Computed values

Formula & Space group & Case & Theory & Remark & Shortest Ar–Se separation, defect charge +2 [angstrom] \\
\hline
orthorhombic antimony selenide & Pnma, No. 62 & interstitial Ar atom (Ar_i) & r2SCAN+rVV10 & the guest may have taken a host atom's site & 3.21 \\